transition-state theory on r2SCAN+rVV10 gives the reaction Si3H8(g) → Si3H7* + H* (dissociative adsorption) at neighbouring atoms of two dimers in one row (bare Si and bare Si) on otherwise H-covered Si(001)-2×1 (2.36 nm² cell) (remark: this method missed its lab check on barriers) a common logarithm of the barrier-crossing frequency per free site, in s⁻¹, from the gas at 1 Torr and 400 °C of 3.3, a common logarithm of the barrier-crossing frequency per free site, in s⁻¹, from the gas at 1 Torr and 600 °C of 2.6, a common logarithm of the barrier-crossing frequency per free site, in s⁻¹, from the gas at 1 Torr and 800 °C of 2.2, a common logarithm of the barrier-crossing frequency per free site, in s⁻¹, from the gas at 1 Torr and 1000 °C of 2.0, a log10 of the surface reaction rate constant in s⁻¹, starting from the adsorbed state, at 400 °C of 11.8 and a log10 of the surface reaction rate constant in s⁻¹, starting from the adsorbed state, at 600 °C of 11.9.
LAK on r2SCAN geometries predicts that an O atom (bonded to 1 In and 2 Ga; to 2 In and 2 Ga without the defect; 2.33 Å from the defect) at an O vacancy holding one H (charge -1; as H on metal; the missing O was bonded to 2 In and 2 Ga; nearest metals Ga at 1.8 Å, In at 2.4 Å, Ga at 2.5 Å, In at 3.1 Å and In at 3.3 Å) in a-InGaZnO (In:Ga:Zn = 2:3:1) (remark: such values missed their lab check; a learned potential made the glass; it may ionize in a larger cell; metals trap two of the electrons, and in HSE06 such forms are almost never as stable as charge +1) has a ¹⁷O quadrupolar coupling constant C_Q of 4.62 MHz.
rev-vdW-DF2 on r2SCAN+rVV10 geometries gives one He atom in TiSi$_{2}$O$_{6}$ glass (at one cell's bottleneck, in a ring of 2 Ti, 4 Si and 6 O atoms, centred 2 Å from the nearest atom of the undisturbed glass, closest contact He to O 2.32 Å) (remark: not checked against measurements; a learned potential made the glass; counted from a lower form of the glass) a bottleneck energy of the easiest diffusion path through the glass, relative to the most stable site of 0.38 eV.
rev-vdW-DF2//r2SCAN+rVV10 gives molybdenum (211) surface, bare before adsorption, with 12.4 × 10¹⁴ N atoms/cm² adsorbed (0.97 nm² cell) (remark: a rebuilt layer, which a real surface needn't reach; r2SCAN+rVV10 missed its lab check on level shifts; r2SCAN+rVV10's magnetism here may be an artefact) a work function Φ of 5.14 eV and a work function change relative to the unmodified surface of 0.78 eV.
r2SCAN on HSE06 geometries predicts that a silicon–hydrogen defect pair (Si$_\text{Zr}$–H$_\text{i}$) in monoclinic ZrO$_{2}$ [P2$_{1}$/c, monoclinic] (charge 0, spin 1/2, about C1 symmetry, nucleus: O with 1 Si at 1.64 Å and 2 Zr at 2.16 to 2.17 Å, 1.64 Å from the atom with the most spin) (remark: this charge is never the stable one; in a test radical the isotropic part was over 25% off the all-electron value) has an isotropic ¹⁷O hyperfine constant A$_{iso}$ of -15.1 MHz and an anisotropic ¹⁷O hyperfine coupling constant b (A∥ = a + 2b) of -6.19 MHz.
RPBE gives Br trapped at a vacancy in Ni [Fm-3m] (ferromagnetic, Br next to 12 Ni, including the vacancy's formation, Br taken from Br2 gas) (remark: not checked against measurements) an energy of solution ΔE$_{sol}$ (ZPE not included) of 2.75 eV and a ZPE-corrected solution energy of 2.76 eV.
DD-PBE0 on HSE06 geometries predicts that a magnesium–magnesium defect pair (Mg$_\text{Si}$–Mg$_\text{Si}$) in 4H-SiC (4H polytype, charge -1, spin 3/2, on the hexagonal site of Si and the quasi-cubic site of Si, about C1 symmetry, nucleus: Mg with 4 C at 2.05 to 2.17 Å, part of the defect, 2.07 Å from the atom with the most spin) has a local spin population from Voronoi analysis of 0.089 electrons.
PW6B95-D3(BJ)//ωB97X-D3(BJ) predicts that the O-transfer channel of the gas-phase Co(CH$_{2}$CHCH$_{2}$)(CO)$_{2}$ + N$_{2}$O reaction leading to CoO(CH$_{2}$CHCH$_{2}$)(CO)$_{2}$ + N$_{2}$ (remark: the same calculation in ωB97M-V missed its lab check on activation energies; a far lower saddle may exist) has a H(TS) − H(separated reactants) at 298 K on the triplet (S = 1) surface of 113.3 kJ/mol.
PBEsol at r2SCAN's lattice predicts that a silicon–tantalum defect pair (Si$_\text{Hf}$–Ta$_\text{Hf}$) in monoclinic HfO$_{2}$ [P2$_{1}$/c, monoclinic] (charge 0, C1 symmetry, local vibrational mode: the 2nd highest of 2, mainly a stretch of O-Si) (remark: its lab check passed, but had no case like this; may lie within the host's longitudinal optical band) has a harmonic frequency ω of 792 cm-1.
DFT (r2SCAN) predicts that nitrogen substituting for oxygen in amorphous gallium zinc oxide with Ga:Zn = 2:1 (at an O site originally bonded to Ga at 1.94 Å, Zn at 1.97 Å, Zn at 1.98 Å, Ga at 2.13 Å) (remark: a learned potential made the glass; not checked against measurements, and a related check on crystals missed; one site in one model; includes a lasting rearrangement of the glass) has a transition level (+1/-1) above E$_{v}$ of 0.44 eV.
LAK on r2SCAN geometries gives BN in the cubic F-43m structure with 6.25% of the B atoms replaced by Cd (5.3×10²¹ cm⁻³) (periodic array of neutral dopants, at the undoped r2SCAN lattice, no spin-orbit coupling) (remark: not checked against measurements; its carriers are neither clearly free nor bound; the valence band edge is ill-defined) a calculated average energy above E$_{V}$ of the second-lowest minority-spin defect band in the gap of 0.71 eV, a calculated energy of the bottom of the second-lowest minority-spin in-gap impurity band above the valence-band maximum of 0.55 eV, a calculated second-lowest minority-spin in-gap impurity band, top above E$_{VBM}$ of 1.03 eV, a filling fraction of the second-lowest in-gap impurity band in the minority-spin channel of 52 %, a Cd-projected weight of the second-lowest minority-spin IB in the gap of 21 % and a proportion of the second-lowest in-gap impurity band localised on the neighbours of Cd (minority spin) of 45 %.
binary-encounter-Bethe (BEB) theory on G0W0 levels//ωB97X-D3(BJ) predicts that gaseous B(CO) (name: carbonylboron) (remark: not checked against measurements) has an electron-impact TICS at 10 eV of 0.0145 Å², an electron-impact TICS at 12 eV of 0.276 Å², an electron-impact TICS at 15 eV of 0.748 Å², an electron-impact TICS at 20 eV of 1.72 Å², an electron-impact TICS at 30 eV of 3.28 Å² and an electron-impact TICS at 50 eV of 4.62 Å².